Simulation summary

formula  case  method  remark  result
the aqueous cleavage of the Si-O bond of Si(OH)2-O in the ring Si(OH)2O(SiH2O)3 (a cluster model of SiO2) by H2F3⁻  3 further explicit waters, etchant at 1 mol/L, associative path  ωB97M-V/C-PCM//B3LYP-D4  this method missed its lab check  Gibbs energy of the reactant complex relative to the separated reactants (25 °C) 23.8 kJ/mol; Gibbs energy of the first transition state relative to the separated reactants (Si-F forms and H transfer, 25 °C) 49.0 kJ/mol; Gibbs energy of the intermediate relative to the separated reactants (adduct, 25 °C) 39.2 kJ/mol; Gibbs energy of the second transition state relative to the separated reactants (Si-O breaks and H transfer, 25 °C) 49.4 kJ/mol; Gibbs energy of the product complex relative to the separated reactants (25 °C) 8.4 kJ/mol
aqueous-phase reaction of HF, with H3O⁺, on SiF3-H that breaks its Si-H bond  with 3 extra water molecules treated explicitly, 1 mol L⁻¹ preassembled etchant, via an associative pathway  r²SCAN-D4/SMD//B3LYP-D4  this method missed its lab check  Gibbs energy of the reactant complex relative to the separated reactants (25 °C) 26.7 kJ/mol; Gibbs energy of the first transition state relative to the separated reactants (Si-F forms, Si-O forms and H transfer, 25 °C) 63.3 kJ/mol; Gibbs energy of the intermediate relative to the separated reactants (adduct, 25 °C) 51.8 kJ/mol; Gibbs energy of the second transition state relative to the separated reactants (Si-H breaks and H transfer, 25 °C) 60.8 kJ/mol; Gibbs energy of the product complex relative to the separated reactants (25 °C) -56.0 kJ/mol
aqueous cleavage of the Si-Si bond of SiH(NH2)2-SiH3 (a cluster model of silicon-rich nitride) by water  model with 3 extra explicit waters, reacting associatively in pure water  r²SCAN-D4/SMD//B3LYP-D4  this method missed its lab check  Gibbs energy of the reactant complex relative to the separated reactants (25 °C) 10.9 kJ/mol; Gibbs energy of the first transition state relative to the separated reactants (Si-O forms and 2 H transfers, 25 °C) 57.8 kJ/mol; Gibbs energy of the first intermediate relative to the separated reactants (adduct, 25 °C) -11.8 kJ/mol; Gibbs energy of the second transition state relative to the separated reactants (H transfer, 25 °C) 6.2 kJ/mol; Gibbs energy of the second intermediate relative to the separated reactants (adduct, 25 °C) -13.2 kJ/mol; Gibbs energy of the third transition state relative to the separated reactants (Si-O forms, 25 °C) 25.6 kJ/mol
cleavage of the Si–O bond in SiH(CH3)2-OSiH3 (a model cluster for a silylated oxide or low-k dielectric) by aqueous OH⁻  plus 3 explicit H2O, etchant conc. 1 M, proceeding associatively  DLPNO-CCSD(T)/CBS//B3LYP-D4 plus ωB97M-V/SMD solvation  this method missed its lab check  Gibbs energy of the reactant complex relative to the separated reactants (25 °C) 40.4 kJ/mol; Gibbs energy of the first transition state relative to the separated reactants (Si-O forms, 25 °C) 61.3 kJ/mol; Gibbs energy of the intermediate relative to the separated reactants (adduct, 25 °C) 43.2 kJ/mol; Gibbs energy of the second transition state relative to the separated reactants (Si-O breaks, 25 °C) 52.8 kJ/mol; Gibbs energy of the product complex relative to the separated reactants (25 °C) 3.4 kJ/mol
aqueous Si-H bond oxidation of Si(OH)3-H by H2O2 (with HCl)  3 additional explicit water molecules, 1 M preassociated etchant, stepwise oxidation  PBE0-D3(BJ)/SMD//B3LYP-D4  this method missed its lab check  Gibbs energy of the reactant complex relative to the separated reactants (25 °C) 11.7 kJ/mol; Gibbs energy of the first transition state relative to the separated reactants (Si-O forms and 2 H transfers, 25 °C) 65.3 kJ/mol; Gibbs energy of the intermediate relative to the separated reactants (adduct, 25 °C) 48.5 kJ/mol; Gibbs energy of the second transition state relative to the separated reactants (H-O forms, Si-H breaks, O-O breaks and 2 H transfers, 25 °C) 95.8 kJ/mol; Gibbs energy of the product complex relative to the separated reactants (25 °C) -444.0 kJ/mol
SiH2(SiH3)-H + CH3COOOH reaction (Si-H oxidation in water, cluster model of Si)  one-step oxidation pathway at c_etchant = 1 M, model with 3 additional explicit H₂O  DLPNO-CCSD(T)/CBS//B3LYP-D4 plus ωB97M-V/SMD solvation  this method missed its lab check  Gibbs energy of the reactant complex relative to the separated reactants (25 °C) 27.3 kJ/mol; Gibbs energy of the transition state relative to the separated reactants (Si-O forms, H-O forms, Si-H breaks, O-O breaks and H transfer, 25 °C) 139.6 kJ/mol; Gibbs energy of the product complex relative to the separated reactants (25 °C) -398.4 kJ/mol
aqueous oxidation of the Si-H bond of SiH3-H by peracetic acid with HF  3 extra waters included explicitly, relative to the preassociated etchant at 1 M, single-step oxidation path  DLPNO-CCSD(T)/CBS//B3LYP-D4 plus ωB97M-V/SMD solvation  this method missed its lab check  Gibbs energy of the reactant complex relative to the separated reactants (25 °C) 24.9 kJ/mol; Gibbs energy of the transition state relative to the separated reactants (Si-O forms, H-O forms, Si-H breaks, O-O breaks and 4 H transfers, 25 °C) 136.4 kJ/mol; Gibbs energy of the product complex relative to the separated reactants (25 °C) -409.8 kJ/mol
oxidation of the Ge–H bond in the SiGe cluster model GeH(SiH3)2–H by HO2⁻ in water  one-step oxidation pathway at c_etchant = 1 M, model with 3 additional explicit H₂O  LC-ωPBE-D3(BJ)/SMD//B3LYP-D4  this method missed its lab check  Gibbs energy of the reactant complex relative to the separated reactants (25 °C) 20.0 kJ/mol; Gibbs energy of the transition state relative to the separated reactants (Ge-O forms, H-O forms, Ge-H breaks, O-O breaks and H transfer, 25 °C) 153.7 kJ/mol; Gibbs energy of the product complex relative to the separated reactants (25 °C) -333.4 kJ/mol